Fe2Si3 (P-4c2, #116) by r²SCAN => density 5.58 g/cm³, cohesive energy 4.84 eV/atom